Q: What does transition-state theory on r2SCAN+rVV10 give for the reaction C6H6N* + H2 → aniline + H* at a full inhibitor layer of aniline (bound by aniline + OH* → C6H6N* + H2O; 2.7 per nm²) on a-TiO₂ slab with 4.1 surface OH per nm² (1.46 nm² cell, gas at 10 Pa) (remark: this method missed its lab check on layers' densities and losses; one patch of a glass that a learned potential made)?
A: The base-10 logarithm of the per-site net rate in s⁻¹ at 150 °C, assuming no competing reactions is -10.9, the base-10 logarithm of the per-site net rate in s⁻¹ at 250 °C, assuming no competing reactions is -7.8, the base-10 logarithm of the per-site net rate in s⁻¹ at 350 °C, assuming no competing reactions is -6.1 and the base-10 logarithm of the per-site net rate in s⁻¹ at 450 °C, assuming no competing reactions is -4.9.

Q: What does transition-state theory on rev-vdW-DF2//r2SCAN+rVV10 give for the reaction C2H5* + H2 → C2H6 + H* at a full inhibitor layer of iodoethane (bound by EtI + H* → C2H5* + HI; 4.5 per nm²) on a-Al₂O₃ slab with 7.2 surface OH per nm² (1.11 nm² cell, gas at 10 Pa) (remark: r2SCAN+rVV10 missed its lab check on layers' densities and losses; one patch of a glass that a learned potential made; the slab has a lower form; with estimated vibrations)?
A: The base-10 logarithm of the per-site net rate in s⁻¹ at 150 °C, assuming no competing reactions is -39.1, the base-10 logarithm of the per-site net rate in s⁻¹ at 250 °C, assuming no competing reactions is -31.2, the base-10 logarithm of the per-site net rate in s⁻¹ at 350 °C, assuming no competing reactions is -25.9 and the base-10 logarithm of the per-site net rate in s⁻¹ at 450 °C, assuming no competing reactions is -22.1.

Q: What does transition-state theory on HSE06-D3(BJ)//r2SCAN+rVV10 give for the reaction C3H9Si* + H2O → C3H10OSi + H* at a full inhibitor layer of chlorotrimethylsilane (bound by SiMe3Cl + H* → SiC3H9* + HCl; 2.5 per nm²) on a-HfO₂ slab with 6.7 surface OH per nm² (1.19 nm² cell, gas at 10 Pa) (remark: r2SCAN+rVV10 missed its lab check on layers' densities and losses; one patch of a glass that a learned potential made; with estimated vibrations)?
A: The base-10 logarithm of the per-site net rate in s⁻¹ at 150 °C, assuming no competing reactions is -14.3, the base-10 logarithm of the per-site net rate in s⁻¹ at 250 °C, assuming no competing reactions is -11.5, the base-10 logarithm of the per-site net rate in s⁻¹ at 350 °C, assuming no competing reactions is -9.6 and the base-10 logarithm of the per-site net rate in s⁻¹ at 450 °C, assuming no competing reactions is -8.2.

Q: What does transition-state theory on r2SCAN+rVV10 give for the reaction HfCl4 → HfCl3* + Cl* on clean W(110) (1.13 nm² cell, gas at 10 Pa) (remark: this method missed its lab check on sticking probabilities; other bonds change too; the product can fall back, so it assumes a further step that takes 1 s)?
A: The base-10 logarithm of the per-site net rate in s⁻¹ at 150 °C, assuming no competing reactions is -0.8, the base-10 logarithm of the per-site net rate in s⁻¹ at 250 °C, assuming no competing reactions is -0.7, the base-10 logarithm of the per-site net rate in s⁻¹ at 350 °C, assuming no competing reactions is -0.6 and the base-10 logarithm of the per-site net rate in s⁻¹ at 450 °C, assuming no competing reactions is -0.6.

Task: estimate the transition-state theory on HSE06-D3(BJ)//r2SCAN+rVV10 result for the reaction O-H* + MoO2Cl2 → O-MoOCl2(OH)* on Si(100)-(2×1), with one OH and one H on each dimer, and every OH on the same side of the row (1.18 nm² cell, gas at 10 Pa) (remark: r2SCAN+rVV10 missed its lab check on sticking probabilities; a higher saddle may lie on the way; an unconfirmed saddle; from a constrained structure, not a true saddle; the product can fall back, so it assumes a further step that takes 1 s; with estimated vibrations).
Answer: base-10 logarithm of the per-site net rate in s⁻¹ at 150 °C, assuming no competing reactions -3.5, base-10 logarithm of the per-site net rate in s⁻¹ at 250 °C, assuming no competing reactions -4.7, base-10 logarithm of the per-site net rate in s⁻¹ at 350 °C, assuming no competing reactions -6.2 and base-10 logarithm of the per-site net rate in s⁻¹ at 450 °C, assuming no competing reactions -7.3

Q: What does transition-state theory on optB88-vdW//r2SCAN+rVV10 give for the reaction HfCp(NMe2)3 → Hf(C5H5)(NMe2)2* + NMe2* (HfCp(NMe2)3 = (cyclopentadienyl)tris(dimethylamido)hafnium) at a full inhibitor layer of pyridine (bound by pyridine → C5H4N* + ½ H2; 4.7 per nm²), less one molecule per cell, on clean Cu(111) (1.48 nm² cell, gas at 10 Pa) (remark: not checked against measurements; from a constrained structure, not a true saddle; the final products' energy is unknown; with estimated vibrations)?
A: The base-10 logarithm of the per-site net rate in s⁻¹ at 150 °C, assuming no competing reactions is -29.2, the base-10 logarithm of the per-site net rate in s⁻¹ at 250 °C, assuming no competing reactions is -24.7 and the base-10 logarithm of the per-site net rate in s⁻¹ at 350 °C, assuming no competing reactions is -21.6.

Task: estimate the transition-state theory on rev-vdW-DF2//r2SCAN+rVV10 result for the reaction Ru(C6H6)(chd·H)* + H2 → RuH(C6H6)(chd·H)* + H* (with that H on an atom that held the fragment) on methylated amorphous SiO2 (a model of SiOCH), with 2.8 Si-CH3 and 1.4 OH per nm², carrying the product of O-H* + Ru(C6H6)(chd) → O-Ru(C6H6)(chd·H)* (1.45 nm² cell, gas at 10 Pa) (remark: not checked against measurements; a by-product's leaving isn't counted; a lower path may exist; a product has no bond to the surface, and might desorb; one patch of a glass that a learned potential made; other bonds change too; the product can fall back, so it assumes a further step that takes 1 s; the slab may have a lower form; with estimated vibrations).
Answer: base-10 logarithm of the per-site net rate in s⁻¹ at 150 °C, assuming no competing reactions -12.0, base-10 logarithm of the per-site net rate in s⁻¹ at 250 °C, assuming no competing reactions -9.2, base-10 logarithm of the per-site net rate in s⁻¹ at 350 °C, assuming no competing reactions -8.2 and base-10 logarithm of the per-site net rate in s⁻¹ at 450 °C, assuming no competing reactions -8.6

Task: estimate the transition-state theory on optB88-vdW//r2SCAN+rVV10 result for the reaction CH3S* → CH3* + S* at a full inhibitor layer of methanethiol (bound by MeSH → CH3S* + ½ H2; 7.8 per nm²) on bare Mo(110) (1.54 nm² cell) (remark: r2SCAN+rVV10 missed its lab check on layers' densities and losses; the product can fall back, so it assumes a further step that takes 1 s; the products may lie far above their lowest places).
Answer: base-10 logarithm of the per-site net rate in s⁻¹ at 150 °C, assuming no competing reactions 2.2, base-10 logarithm of the per-site net rate in s⁻¹ at 250 °C, assuming no competing reactions 1.8, base-10 logarithm of the per-site net rate in s⁻¹ at 350 °C, assuming no competing reactions 1.5 and base-10 logarithm of the per-site net rate in s⁻¹ at 450 °C, assuming no competing reactions 1.3

Task: estimate the transition-state theory on optB88-vdW//r2SCAN+rVV10 result for the reaction Hf(OtBu)4 → C16H35HfO4* + H* (by C-H scission; Hf(OtBu)4 = tetrakis(tert-butoxo)hafnium) at a full inhibitor layer of butylphosphonic acid (bound by BuPO3H2 → PC4H10O3* + ½ H2; 5.7 per nm²), less one molecule per cell, on clean Ru(0001) (1.57 nm² cell, gas at 10 Pa) (remark: not checked against measurements; from a constrained structure, not a true saddle; the final products' energy is unknown; the reference layer relaxed to a lower form; with estimated vibrations).
Answer: base-10 logarithm of the per-site net rate in s⁻¹ at 150 °C, assuming no competing reactions -38.7, base-10 logarithm of the per-site net rate in s⁻¹ at 250 °C, assuming no competing reactions -32.4 and base-10 logarithm of the per-site net rate in s⁻¹ at 350 °C, assuming no competing reactions -28.1

Q: What does transition-state theory on HSE06-D3(BJ)//r2SCAN+rVV10 give for the reaction C2H3O2* + H2O → AcOH + OH* at a full inhibitor layer of acetic acid (bound by AcOH + NH2* → C2H3O2* + NH3; 4.3 per nm²) on amorphous Si3N4 with 4.3 NH2 and 4.3 NH per nm² (1.16 nm² cell, gas at 10 Pa) (remark: r2SCAN+rVV10 missed its lab check on layers' densities and losses; its edge-sharing tetrahedra may be unusually reactive; one patch of a glass that a learned potential made; the loss may only thin the layer; the saddle covers only part of the step; the slab has a lower form; the top comes before the co-reactant splits)?
A: The base-10 logarithm of the per-site net rate in s⁻¹ at 150 °C, assuming no competing reactions is -6.0, the base-10 logarithm of the per-site net rate in s⁻¹ at 250 °C, assuming no competing reactions is -4.9, the base-10 logarithm of the per-site net rate in s⁻¹ at 350 °C, assuming no competing reactions is -4.1 and the base-10 logarithm of the per-site net rate in s⁻¹ at 450 °C, assuming no competing reactions is -3.6.

Q: What does transition-state theory on r2SCAN+rVV10 give for the reaction SiH4 → SiH3* + H* (opening one of the surface's Si-Ge bonds) on H-terminated Si₀.₅Ge₀.₅(100)-(2×1) (one H per dimer atom) (1.22 nm² cell, gas at 10 Pa) (remark: this method missed its lab check on sticking probabilities; one random arrangement of the alloy; with estimated vibrations)?
A: The base-10 logarithm of the per-site net rate in s⁻¹ at 150 °C, assuming no competing reactions is -20.4, the base-10 logarithm of the per-site net rate in s⁻¹ at 250 °C, assuming no competing reactions is -16.0, the base-10 logarithm of the per-site net rate in s⁻¹ at 350 °C, assuming no competing reactions is -12.9 and the base-10 logarithm of the per-site net rate in s⁻¹ at 450 °C, assuming no competing reactions is -10.7.

Q: What does transition-state theory on optB88-vdW//r2SCAN+rVV10 give for the reaction Hf(NMe2)4 → HfC8H24N4(H2)* (in which the surface's O-H bond parts, with what it took from the surface in brackets; Hf(NMe2)4 = tetrakis(dimethylamido)hafnium) at a full inhibitor layer of trimethoxy(propyl)silane (bound by Si(nPr)(OMe)3 + H* → SiC5H13O2* + CH4O; 2.0 per nm²), less one molecule per cell, on amorphous WO₃ slab with a surface OH density of 4.1 per nm², modeling the native oxide on tungsten (1.46 nm² cell, gas at 10 Pa) (remark: not checked against measurements; from a constrained structure, not a true saddle; one patch of a glass that a learned potential made; the final products' energy is unknown; with estimated vibrations)?
A: The base-10 logarithm of the per-site net rate in s⁻¹ at 150 °C, assuming no competing reactions is -40.2, the base-10 logarithm of the per-site net rate in s⁻¹ at 250 °C, assuming no competing reactions is -33.1 and the base-10 logarithm of the per-site net rate in s⁻¹ at 350 °C, assuming no competing reactions is -28.6.